r2SCAN+rVV10 and r2SCAN gives trigonal Mg$_5$Te$_4$Se (P3m1) (remark: signs depend on the cell's orientation) a piezoelectric stress coefficient e$_{15}$ of 0.11 C/m2, a piezoelectric stress coefficient e$_{22}$ of -0.04 C/m2, a piezoelectric stress coefficient e$_{31}$ of 0.13 C/m2 and a piezoelectric stress coefficient e$_{33}$ of -0.34 C/m2.

r2SCAN+rVV10 and r2SCAN predicts that tetragonal TbAgTe$_2$ (P-42$_1$m) (remark: signs depend on the cell's orientation) has a piezoelectric stress coefficient e$_{14}$ of -0.11 C/m2 and a piezoelectric stress coefficient e$_{36}$ of -0.63 C/m2.

r2SCAN+rVV10 and r2SCAN gives rhombohedral Cd$_5$SeS$_4$ (R3m) (remark: signs depend on the cell's orientation) a piezoelectric stress coefficient e$_{15}$ of -0.18 C/m2, a piezoelectric stress coefficient e$_{22}$ of -0.26 C/m2, a piezoelectric stress coefficient e$_{31}$ of -0.17 C/m2 and a piezoelectric stress coefficient e$_{33}$ of 0.37 C/m2.

r2SCAN gives triclinic IrSi$_3$As$_2$ (P1) (remark: signs depend on the cell's orientation) a piezoelectric stress coefficient e$_{31}$ of -0.11 C/m2, a piezoelectric stress coefficient e$_{32}$ of 0.02 C/m2, a piezoelectric stress coefficient e$_{33}$ of 0.00 C/m2, a piezoelectric stress coefficient e$_{34}$ of -0.04 C/m2, a piezoelectric stress coefficient e$_{35}$ of 0.02 C/m2 and a piezoelectric stress coefficient e$_{36}$ of 0.04 C/m2.

r2SCAN+U and HSE06 gives GeVMoO6 (Pc) (remark: signs depend on the cell's orientation) a piezoelectric stress coefficient e$_{31}$ of 0.31 C/m2, a piezoelectric stress coefficient e$_{32}$ of 0.34 C/m2, a piezoelectric stress coefficient e$_{33}$ of -0.14 C/m2 and a piezoelectric stress coefficient e$_{35}$ of -0.12 C/m2.

r2SCAN gives monoclinic SnNbO$_4$ (Cm) (remark: signs depend on the cell's orientation) a piezoelectric stress coefficient e$_{31}$ of 0.61 C/m2, a piezoelectric stress coefficient e$_{32}$ of -1.70 C/m2, a piezoelectric stress coefficient e$_{33}$ of 0.52 C/m2 and a piezoelectric stress coefficient e$_{35}$ of 0.56 C/m2.

r2SCAN predicts that tetragonal Zn$_3$WN$_4$ (I-42m) (remark: signs depend on the cell's orientation) has a piezoelectric stress coefficient e$_{14}$ of -0.31 C/m2 and a piezoelectric stress coefficient e$_{36}$ of -0.38 C/m2.

r2SCAN predicts that 27H-SiC (P3m1) (remark: signs depend on the cell's orientation) has a piezoelectric stress coefficient e$_{15}$ of 0.02 C/m2, a piezoelectric stress coefficient e$_{22}$ of 0.01 C/m2, a piezoelectric stress coefficient e$_{31}$ of -0.01 C/m2 and a piezoelectric stress coefficient e$_{33}$ of 0.06 C/m2.

r2SCAN+U and HSE06 gives triclinic MnTa$_3$(PO$_4$)$_6$ (P1) (remark: signs depend on the cell's orientation) a piezoelectric stress coefficient e$_{31}$ of 0.09 C/m2, a piezoelectric stress coefficient e$_{32}$ of 0.06 C/m2, a piezoelectric stress coefficient e$_{33}$ of -0.01 C/m2, a piezoelectric stress coefficient e$_{34}$ of -0.02 C/m2, a piezoelectric stress coefficient e$_{35}$ of 0.05 C/m2 and a piezoelectric stress coefficient e$_{36}$ of -0.01 C/m2.

r2SCAN+rVV10 and r2SCAN predicts that triclinic ZnIn$_2$Se$_3$S (P1) (remark: signs depend on the cell's orientation) has a piezoelectric stress coefficient e$_{11}$ of 0.01 C/m2, a piezoelectric stress coefficient e$_{12}$ of 0.01 C/m2, a piezoelectric stress coefficient e$_{13}$ of 0.01 C/m2, a piezoelectric stress coefficient e$_{14}$ of 0.19 C/m2, a piezoelectric stress coefficient e$_{15}$ of 0.04 C/m2 and a piezoelectric stress coefficient e$_{16}$ of 0.01 C/m2.

r2SCAN predicts that La2GeMoO8 (I-4) (remark: signs depend on the cell's orientation) has a piezoelectric stress coefficient e$_{14}$ of -0.91 C/m2, a piezoelectric stress coefficient e$_{15}$ of -0.22 C/m2, a piezoelectric stress coefficient e$_{31}$ of 0.02 C/m2 and a piezoelectric stress coefficient e$_{36}$ of -0.99 C/m2.

r2SCAN gives Cu2B2Se3S (C2) (remark: signs depend on the cell's orientation) a piezoelectric stress coefficient e$_{34}$ of -0.08 C/m2 and a piezoelectric stress coefficient e$_{36}$ of -0.01 C/m2.

r2SCAN+rVV10 and r2SCAN gives tetragonal Mg$_2$HgCdSe$_4$ (I-42m) (remark: signs depend on the cell's orientation) a piezoelectric stress coefficient e$_{14}$ of -0.26 C/m2 and a piezoelectric stress coefficient e$_{36}$ of -0.28 C/m2.

r2SCAN gives orthorhombic CaZnOS (Cmc2$_1$) (remark: signs depend on the cell's orientation) a piezoelectric stress coefficient e$_{15}$ of -0.24 C/m2, a piezoelectric stress coefficient e$_{24}$ of -0.31 C/m2, a piezoelectric stress coefficient e$_{31}$ of -0.17 C/m2, a piezoelectric stress coefficient e$_{32}$ of -0.30 C/m2 and a piezoelectric stress coefficient e$_{33}$ of 0.31 C/m2.

r2SCAN gives half-Heusler ErPdSb (remark: signs depend on the cell's orientation) a piezoelectric stress coefficient e$_{14}$ of 0.33 C/m2.

r2SCAN+U and HSE06 predicts that monoclinic MnS$_3$O$_9$ (Cc) (remark: signs depend on the cell's orientation) has a piezoelectric stress coefficient e$_{11}$ of 0.18 C/m2, a piezoelectric stress coefficient e$_{12}$ of 0.14 C/m2, a piezoelectric stress coefficient e$_{13}$ of -0.30 C/m2, a piezoelectric stress coefficient e$_{15}$ of 0.03 C/m2, a piezoelectric stress coefficient e$_{24}$ of -0.09 C/m2 and a piezoelectric stress coefficient e$_{26}$ of 0.23 C/m2.

r2SCAN predicts that tetragonal LiSr$_4$Si$_4$N$_8$F (P4nc) (remark: signs depend on the cell's orientation) has a piezoelectric stress coefficient e$_{15}$ of -0.07 C/m2, a piezoelectric stress coefficient e$_{31}$ of 0.01 C/m2 and a piezoelectric stress coefficient e$_{33}$ of -0.18 C/m2.

r2SCAN+U and HSE06 gives triclinic NiAlW$_2$O$_8$ (P1) (remark: signs depend on the cell's orientation) a piezoelectric stress coefficient e$_{11}$ of 0.21 C/m2, a piezoelectric stress coefficient e$_{12}$ of 0.39 C/m2, a piezoelectric stress coefficient e$_{13}$ of 0.32 C/m2, a piezoelectric stress coefficient e$_{14}$ of 0.62 C/m2, a piezoelectric stress coefficient e$_{15}$ of 0.25 C/m2 and a piezoelectric stress coefficient e$_{16}$ of -0.06 C/m2.

r2SCAN+rVV10 and PBEsol+U predicts that monoclinic BaFe$_2$Se$_3$ (Pm) (remark: signs depend on the cell's orientation) has a piezoelectric stress coefficient e$_{31}$ of -0.05 C/m2, a piezoelectric stress coefficient e$_{32}$ of 0.00 C/m2, a piezoelectric stress coefficient e$_{33}$ of 0.10 C/m2 and a piezoelectric stress coefficient e$_{35}$ of 0.11 C/m2.

r2SCAN gives La2CuAlS5 (Cmc21) (remark: signs depend on the cell's orientation) a piezoelectric stress coefficient e$_{15}$ of 0.01 C/m2, a piezoelectric stress coefficient e$_{24}$ of 0.29 C/m2, a piezoelectric stress coefficient e$_{31}$ of -0.53 C/m2, a piezoelectric stress coefficient e$_{32}$ of -0.18 C/m2 and a piezoelectric stress coefficient e$_{33}$ of 0.63 C/m2.

r2SCAN+U and HSE06 predicts that monoclinic NbV$_3$O$_8$ (Cm) (remark: signs depend on the cell's orientation) has a piezoelectric stress coefficient e$_{11}$ of 0.87 C/m2, a piezoelectric stress coefficient e$_{12}$ of 0.07 C/m2, a piezoelectric stress coefficient e$_{13}$ of -0.03 C/m2, a piezoelectric stress coefficient e$_{15}$ of -0.02 C/m2, a piezoelectric stress coefficient e$_{24}$ of 0.08 C/m2 and a piezoelectric stress coefficient e$_{26}$ of -0.11 C/m2.

r2SCAN predicts that LaPO4 (P6222) (remark: signs depend on the cell's orientation) has a piezoelectric stress coefficient e$_{14}$ of -0.01 C/m2.

r2SCAN predicts that rhombohedral ZnAl$_4$As$_4$Se (R3m) (remark: signs depend on the cell's orientation) has a piezoelectric stress coefficient e$_{15}$ of 0.05 C/m2, a piezoelectric stress coefficient e$_{22}$ of 0.05 C/m2, a piezoelectric stress coefficient e$_{31}$ of 0.07 C/m2 and a piezoelectric stress coefficient e$_{33}$ of 0.00 C/m2.

r2SCAN gives triclinic BaLaZnNbO$_6$ (P1) (remark: signs depend on the cell's orientation) a piezoelectric stress coefficient e$_{11}$ of 0.05 C/m2, a piezoelectric stress coefficient e$_{12}$ of -0.35 C/m2, a piezoelectric stress coefficient e$_{13}$ of 0.43 C/m2, a piezoelectric stress coefficient e$_{14}$ of -0.11 C/m2, a piezoelectric stress coefficient e$_{15}$ of -0.26 C/m2 and a piezoelectric stress coefficient e$_{16}$ of 0.03 C/m2.